| crystal | symmetry | case | functional | electron effective mass m* [m_e] | measured |
|---|---|---|---|---|---|
| cubic lithia | Fm-3m, no. 225 | - | DFT-LDA | 0.51 | - |
| orthorhombic lutetium orthotantalate | Immm, no. 71 | - | DFT (PBEsol) | 1.48 | - |
| α-trisilicon tetranitride | - | +1.5% biaxial strain in the (0001) plane | DFT (PBE) | 0.74 | Si3N4 (amorphous): electron mass 0.5 m_e (film, approximate value) |
| monoclinic MgZnSi2N4 | Pc, no. 7 | at 20 GPa | DFT (PBEsol) | 0.39 | - |